Calculated properties

crystal  space group  theory  remark  top zone-centre optical mode [cm⁻¹]
In4Se3S  Cm  PET-MAD-S 1.6+D3(BJ) (machine-learned potential)  without LO-TO splitting  284
Ni<sub>3</sub>Fe<sub>2</sub>  C2/m, monoclinic  EAM (force field)  without LO-TO splitting  420
PtTiSi<sub>2</sub>  Pmn2<sub>1</sub>, orthorhombic  MACE-MPA-0 (machine-learned potential)  without LO-TO splitting  311
HfZr2N3  I4/mmm  PBE  without LO-TO splitting  498